DFT results

Cu2O (Pn-3m), C on Cu's site; DFT-HSE06; shortest C–O bond length, q = +1 1.17 Å; displacement of C from the lattice site in charge state +1 1.77 Å
OH-terminated amorphous SiO2 (4.1 OH nm⁻²), reaction O-H* + MoF6 → O-MoF5* + HF at a full inhibitor layer of trimethoxy(propyl)silane (bound by Si(nPr)(OMe)3 + H* → SiC5H13O2* + CH4O; 2.8 per nm²), simulation cell cross-section 1.45 nm²; rev-vdW-DF2//r²SCAN+rVV10 (remark: not checked against measurements; one patch of a glass that a learned potential made; the slab has a lower form); saddle-point energy relative to the isolated reactants 2.17 eV; activation energy E_a referenced to the adsorbed state 2.37 eV; energy of the adsorbed products relative to the separated reactants 1.98 eV; reaction energy to the fully separated products, referenced to the separated reactants 1.44 eV
W segregated at the Σ9 (114)[1-10] symmetric tilt grain boundary in bcc Mo, Mo-site substitution, d = 2.1 Å from the GB plane, GB area per solute 0.84 nm²; DFT-r2SCAN (remark: this method missed its lab check); segregation energy ΔE_seg from a bulk Mo substitutional site (negative if bound) 0.05 eV
gaseous RhCl2Br, name: bromodichlororhodium; ωB97M-V//ωB97X-D3(BJ) (remark: a ground state's spin is unsure); positive-ion energy change on relaxing from the neutral's geometry -0.08 eV; E(anion, optimized) − E(anion, neutral geometry) -1.05 eV
copper–antimony neutral-atom pair in isolation, lowest electronic state found, relative to the separated-atom limit; scalar-relativistic r²SCAN (remark: not checked against measurements); interaction energy ΔE_int at 2.2 Å -2.040 eV
non-crystalline Al2O3 layer over a non-crystalline InGa3Zn2O8 underlayer, O atom (bonded to 1 W at 1.88 Å, 1 Ga at 1.94 Å and 1 Zn at 1.96 Å; bonded to the added W; 1.8 Å into the amorphous InGa3Zn2O8 from the interface) at W on Ga's site with added H (charge +4; 2.8 Å into the amorphous InGa3Zn2O8 from the interface) in a stack; PBEsol ΔSCF on HSE06 geometries (remark: atoms' shifts narrowly missed their lab check; one small model of the interface; includes a wider rearrangement of the stack; a lower structure may be missing); E_B − ⟨E_B⟩ for O 1s (average taken inside the amorphous InGa3Zn2O8 without the defect) 2.00 eV; initial-state term of the O 1s XPS chemical shift, measured from the mean peak position within the amorphous InGa3Zn2O8 layer of the model without the defect 2.00 eV; core-hole screening part of the oxygen 1s XPS peak shift from the mean position inside the defect-free amorphous InGa3Zn2O8 layer 0.00 eV
cyclo[C(CH2CH3)(SiH3)CHCHCHCH]/CoSi2(111) adsorption system (Si-terminated surface); rev-vdW-DF2; d_max(C-C) within the adsorbate 1.54 Å; d(C–Si) in the adsorbate 1.95 Å; d_max(Si-H) within the adsorbate 1.50 Å
otherwise H-covered Ge(110), reaction SiHCl3(g) → SiCl3* + H* (dissociative adsorption) at two bonded surface atoms (bare Ge and bare Ge), 1.36 nm² cell; r²SCAN+rVV10 (remark: not checked against measurements); E_ads of the unreacted molecule (negative = bound) -0.39 eV; E_rxn (product vs. separated reactants) -1.59 eV
monoclinic hafnium(IV) oxide (P21/c, No. 14), Mn atom occupying a Hf lattice site, charge -1, spin 2, about C1 symmetry, nucleus: Mn with 6 O at 1.88 to 2.26 Å, part of the defect and with the most spin; r²SCAN on HSE06 geometries; net unpaired spin inside the atomic Voronoi polyhedron 3.795 electrons
amorphous InGaZnO4 (cooled at 3 K/ps), Zn atom (bonded to 4 O; 2.37 Å from the defect) at interstitial H (charge +1; as a hydroxyl; nearest metals Zn at 2.4 Å, Zn at 2.4 Å, In at 2.6 Å, Zn at 2.7 Å and In at 2.9 Å); DFT-r2SCAN (remark: not checked against measurements; a learned potential made the glass; without the cell's charged background, about 0.2 eV higher per unit of positive charge; with the core hole its sign may differ); Zn 1s binding energy shift in the initial-state approximation, relative to the Zn mean in the pristine film -0.43 eV; initial-state Zn 1s core-level binding energy shift relative to the same atom in the defect-free structure 0.20 eV
amorphous Al2O3 with a surface OH density of 7.2 nm⁻², surface O atom (bonded to H and Al, and to S of the adsorbate; 0.5 Å below the adsorbate-free surface's top heavy atom) beside adsorbed atomic S, θ = 0.90 nm⁻²; r²SCAN on r²SCAN+rVV10 geometries (remark: one small patch, and a learned potential made the glass; the surface is metastable, as it has a lower form; at best metastable, as a reacted form is lower); initial-state Bader charge of O (no core hole) -1.21 e; Bader charge on O in the core-hole state, including the charge of the hole -0.79 e
the reaction C2H4* → CH2CH* + H* on Ir(111) precovered with 3.9 CH3C per nm², 1.03 nm² cell; harmonic transition-state theory on rev-vdW-DF2 (remark: this method missed its lab check on clean surfaces' barriers); log10 of the rate constant of the forward reaction in s⁻¹ at 200 °C 8.8; log10 of the rate constant of the forward reaction in s⁻¹ at 300 °C 9.5; log10 of the rate constant of the forward reaction in s⁻¹ at 400 °C 10.0; log10 k_b (s⁻¹ per site, unit coverages) at 300 °C 7.6
an antiparallel bilayer of PtS2 midway between AbC AcB and AbC BaC stacking, sites lettered from the bottom, anions in capitals; rev-vdW-DF2 (remark: not checked against measurements; sensitive to the choice of valence shells); ΔE vs. AbC AcB stacking 25.22 meV per unit cell; d_int (distance between the layers' facing atomic planes) 2.942 Å
gaseous InO(OH)⁺, doublet, cation of: hydroxooxoindium; ωB97X-D3(BJ); length of the shortest bond between central In and ligand O 1.881 Å; center-to-ligand d_max(In–O) 1.928 Å; bond angle ∠(O–In–O) 174 degrees
amorphous InZnO_x (In/Zn = 1/3), O atom (bonded to 2 In and 1 Zn; 2.82 Å from the defect) at an O vacancy (charge 0; the missing O was bonded to 4 Zn; nearest metals Zn at 1.5 Å, Zn at 1.9 Å, Zn at 2.2 Å, Zn at 2.3 Å and Zn at 3.3 Å); DFT-r2SCAN (remark: such values missed their lab check; a learned potential made the glass; includes a lasting rearrangement of the glass); ¹⁷O C_Q 3.85 MHz; quadrupolar asymmetry parameter η_Q 0.54
gas-phase ligand exchange MoCp2Cl2 + AlH3 → MoHCp2Cl + AlH2Cl; r²SCAN-D4//ωB97X-D3(BJ) (remark: not checked against measurements); enthalpy of activation at 298 K (singlet pathway, from separated reactants) -6.6 kJ/mol
cyclo[C(CHCH3)CHCHCHCH]* + * → cyclo[C(CHCH2)CHCHCHCH]* + H* over Ni(111); rev-vdW-DF2 (remark: not checked against measurements); Δ_rE for separately adsorbed species -0.19 eV
bare RuAl(110), C atom (in C2H5Ga; bonded to 3 H and C) of reacted GaEt3 (split into C2H5Ga (on Al and Ru) and 2 × C2H5 (on Ru)), coverage 1.00 per nm²; r²SCAN ΔSCF on r²SCAN+rVV10 geometries (remark: its lab check passed, but had no case like this; other products may be lower; the hole is probably overscreened in this small cell; a charge-transfer final state, so the main line may lie higher); C 1s core-level binding energy relative to E_F (calibrated against one experimental peak) 285.04 eV
exchange equilibrium [SiO2(OH)2]^2- + C2H4O2 <=> [SiO2(C2H3O2)(OH)]^2- + H2O in aqueous medium, ligand, in any protonation state: acetate; DLPNO-CCSD(T)/CBS//B3LYP-D4 plus ωB97M-V/SMD solvation with no outer waters (remark: not checked against measurements, and ωB97M-V/SMD's mean absolute error on binding constants is 8.1 log units); logarithm of the equilibrium constant (log_10 K) at 25 °C -0.2
dissociation of adsorbed CH2CH into CH2C* and H* on Si-terminated C54 TiSi2(111); harmonic transition-state theory on rev-vdW-DF2 (remark: this method missed its lab check on barriers); log10 of the rate constant of the forward reaction in s⁻¹ at 200 °C 2.6; log10 of the rate constant of the forward reaction in s⁻¹ at 300 °C 4.5; log10 of the rate constant of the forward reaction in s⁻¹ at 400 °C 5.8; log10 k_b (s⁻¹ per site, unit coverages) at 300 °C 6.3
perovskite SrHfO3 with 1 La for Sr and 1 N for O in 8 formula units, lowest arrangement found, stress-free, space group Pm, pseudocubic axes a ≤ b ≤ c; DFT-PBEsol (remark: not checked against measurements; includes local shifts around the defects); avg. Hf polar shift ∥ a 0.001 Å; average Hf polar off-centering along b 0.004 Å; site-averaged Hf polar displacement δ_c 0.000 Å
cubic LuRh (Pm-3m, No. 221), at the r2SCAN equilibrium geometry; DFT-PBEsol; average Fermi velocity 6.85 ×10⁵ m/s
gaseous In(NMe2)2, name: bis(dimethylamido)indium; ωB97M-V without VV10//ωB97X-D3(BJ) (remark: not checked against measurements); static electronic polarizability (α_xx + α_yy + α_zz)/3 19.2 Å³
•Ga≡N3 defect near the interface of Si3N4 on polar-face GaN, 0.6 Å into the GaN from interface 1, the Ga face, (0001), of GaN against Si3N4, total charge 0, reaction: Ga• + H2 → Ga-H + H; r²SCAN+rVV10 (remark: one path at one site in one model; the released atom ends up bonded, not free; the H2 is bound to the site; not checked against measurements); energy change from the isolated neutral dangling bond and gaseous H2 to the initial state 0.55 eV; energy of the transition state with respect to the neutral dangling bond plus free H2 1.16 eV; final-state energy on the reaction path, measured from the unreacted neutral dangling bond and isolated H2 -0.10 eV; ΔE of reaction, isolated reactants to isolated products 1.27 eV